Within CCSD(T)//ωB97X-D3(BJ), the ionizing electron–H3PO4 collision producing PO(OH)2 + OH⁺ + 2e in the gas phase (parent molecule: phosphoric acid) (remark: not checked against measurements) is found to have a thermochemical threshold energy at 0 K of 18.13 eV.

Within optB86b-vdW on r²SCAN geometries, vacancy-mediated silicon diffusion in W2C [P-31m] (on W's site, paired with a vacancy of W) (remark: the same calculation in r2SCAN missed its lab check) is found to have an activation energy of diffusion at a fixed vacancy concentration of 1.78 eV.